## orthorhombic Ag12Cu2Zn (Immm, no. 71)
r2SCAN+rVV10 results
remark: doubtful: it includes the strain energy of another functional's geometry
ΔE_mix vs. Immm CuAg4 and Immm ZnAg4: -2.970 meV atom⁻¹